Computed values

Formula; Space group; System; Theory; Remark; Result
reaction ScCp3* → Sc(cyclo[CCHCHCHCH])Cp2* + H* on Al/Sc-terminated Al3Sc(111) precovered with 2.5 (Cp) per nm²; -; slab area 2.03 × 10⁻¹⁴ cm² per cell; harmonic transition-state theory on rev-vdW-DF2; "this method missed its lab check on clean surfaces' barriers; the surface itself rearranges; an adsorbed state may be short-lived; only an estimate, as no saddle converged; may be too fast, as any rise to the separated fragments isn't counted"; "log₁₀ of the forward rate constant k_f (s⁻¹) at 200 °C 5.7; log₁₀ of the forward rate constant k_f (s⁻¹) at 300 °C 7.0; log₁₀ of the forward rate constant k_f (s⁻¹) at 400 °C 8.0"
an O vacancy near the interface of HfO2 on GaAs(110); -; 4.2 Å into the amorphous HfO2 from interface 1, the upper (110) face of GaAs against HfO2, at a site bonded to 4 Hf; HSE06; "one site in one model; shallow levels aren't counted; the defect moves or rebonds away from this site; a lower structure may be missing"; equilibrium defect charge state across the full band gap of GaAs 2 e
H_i in a-Ga-Zn-O (Ga:Zn = 1:1); -; structure 4, 162 atoms per cell; HSE06 + transition-state theory with r2SCAN prefactors; "a learned potential made the glass; the activation energy is too high, to judge by measurements"; log10 of the diffusion pre-exponential factor D_0 in cm²/s, charge state +1, 100 to 400 °C -1.4
[Cu(C3H6NO2)(H2O)4]⁺ + e⁻ ⇌ [Cu(C3H6NO2)(H2O)] + 3 H2O couple in water; -; ligand, in any protonation state: β-alaninate; PBE0-D3(BJ)/SMD//B3LYP-D4 with no outer waters and a literature proton hydration energy; "the same calculation in ωB97M-V/SMD missed its lab check; the method's mean absolute error on like measurements is 0.38 V"; standard reduction potential E° versus the standard hydrogen electrode 0.11 V
diamond cubic Si; Fd-3m; Bi on Si's site next to interstitial Cl, net spin 0 μB at charge +2 and 1 μB at charge +1; HSE06 + one-dimensional multiphonon theory; "one charge is never the lowest (negative U); the pair isn't bound at some charges; from an extrapolated curve; such values missed their lab check badly, and real capture can be far faster"; "σ_p(T = 300 K) for direct multiphonon capture of a hole at a defect of charge +1 1.5e-18 cm²; σ_p(T = 150 K) for direct multiphonon capture of a hole at a defect of charge +1 3.9e-20 cm²; σ_p(T = 450 K) for direct multiphonon capture of a hole at a defect of charge +1 6.4e-18 cm²; hole trapping coefficient at room temperature via direct multiphonon emission, trap charge state +1 prior to capture 2.3e-11 cm³/s; thermal activation energy of σ_p near 300 K, hole capture by the defect in charge state +1 0.11 eV"
gas-phase WBr5 + SiCl3 abstraction product complex before separation into WBr4 and SiBrCl3; -; spin triplet; r2SCAN-D4//ωB97X-D3(BJ); "not checked against measurements; strong spin-orbit coupling is left out"; ΔH_298 with respect to the isolated reactants -178.2 kJ mol⁻¹
a single Ti adatom on Cu(100) under 1.5% of biaxial compression; -; -; transition-state theory on PBEsol with r2SCAN+rVV10's prefactor; not checked against measurements; "hop frequency per pathway in the easiest direction at 25 °C 4000 s⁻¹; hop frequency per pathway in the easiest direction at 100 °C 250000 s⁻¹; hop frequency per pathway in the easiest direction at 250 °C 2.8e+07 s⁻¹; hop frequency per pathway in the easiest direction at 400 °C 3.8e+08 s⁻¹"
cubic Ir; Fm-3m, #225; vacancy-assisted yttrium migration, Ir-site substitutional–vacancy pair, vacancy also on the Ir site; r2SCAN; -; "Q_B(Y, TS) from Bader charge analysis 1.67 e; transition-state yttrium magnetic moment 0 μ_B; defect relaxation volume in the saddle-point configuration 6.4 Å3; d_min(Y-Ir) at the TS 2.70 angstrom"
P substituting for In near the interface of Al2O3 with In-terminated InP(001); -; InP side of interface 1 (upper cation-terminated (001) face, against Al2O3), 0.9 Å deep, coordinated by 2 O + 2 P; HSE06; "one site in one model; one charge is only metastable; includes a wider rearrangement of the stack; not converged with the cell's size; this method missed its lab check"; "Franck–Condon (vertical) charge transition level, -1 → 0, above the InP valence band edge 1.36 eV; E_relax after vertical transition (-1 → 0) 0.37 eV; total mass-weighted displacement, 0/-1 3.6 amu^½ Å"
tetragonal HfSiO4; I41/amd, #141; Mn_Hf defect, spin state with total moment 4 μB for defect charge +1 and 3 μB for defect charge 0; DD-r2SCAN; "the spin is unsure; such values missed their lab check"; "E_em for electron capture at q = +1 (vertical, if radiative) 5.78 eV; vertical electron photoionization energy of the defect in charge state 0 8.32 eV; vertical PL energy, valence band hole captured by the defect at q = 0 0.27 eV; vertical optical transition energy for hole ionization at q = +1 2.80 eV"
α-quartz GeO2; P3121; Pt on Ge's site; r2SCAN with HSE06 band edges; -; "ZPL (e⁻ capture at q = +1) 3.43 eV; reorganization energy for electron capture by the q = +1 defect 1.08 eV; average phonon energy for electron capture in charge state +1 67 meV; S (Huang–Rhys, lower bound) for e⁻ capture at q = +1 16.1; classical electron capture barrier for charge state +1 1.28 eV; PL band width W(300 K) for electron capture by the +1 state 0.68 eV"
beta-SiC; -; Co_Si defect, 3C polytype, charge 0, spin 1/2, about Cs symmetry, nucleus: C with 3 Si at 1.87 to 1.90 Å and 1 Co at 1.93 Å, 1.93 Å from the atom with the most spin, mean of 2 alike; DD-PBE0 on HSE06 geometries; -; "isotropic ¹³C hyperfine coupling constant -23.8 MHz; dipolar ¹³C hyperfine coupling constant T (A∥ = a_iso + 2T) -8.06 MHz; site spin magnetisation (Voronoi-cell integration) -0.074 electrons"